First-principles data

When monoclinic Pd5NiC2 in C2 is calculated with HSE06, the ΔH_f is 0.10 eV per atom. We ran GGA-PBEsol on the (100) facet of tetragonal Co3Mn in I4/mmm (d_slab = 3.5 Å) and found that its work function φ is 4.37 eV. When Pt substituting for Co (next to 8 Si) in VCo3Si5 in I-4m2 (1 in 12) is calculated with v2-sregTM, the average DOS within approximately ±0.4 eV of the Fermi level is 0.321 states/eV per atom. When monoclinic ordered Ba0.5Sr0.5HBr2 in Pm is calculated with r²SCAN, the cell volume per atom is 28.5 A^3/atom. We ran r²SCAN on orthorhombic K2P3 in Fddd and found that its calculated widest band gap in the vicinity of the Fermi level is 1.259 eV and its calculated occupied-unoccupied gap is 1.259 eV. When orthorhombic Sn3Al3Zn6Zr4 in Fmmm is calculated with SCAN, the average DOS within approximately ±0.4 eV of the Fermi level is 0.282 states/eV per atom. When Pt substituting for Ru in Ru2Al3 in I4/mmm (1 in 10) is calculated with vdW-DF3-opt1 (remark: doubtful: it includes the strain energy of another functional's geometry), the substitutional energy is -0.84 eV. When a neutral carbon interstitial defect in hexagonal Ir6CrTi in P-6m2 (24-atom simulation cell) is calculated with r²SCAN (remark: doubtful: a missing or small moment may come from starting with too little spin, or none), the average DOS within approximately ±0.4 eV of the Fermi level is 0.581 states/eV per atom.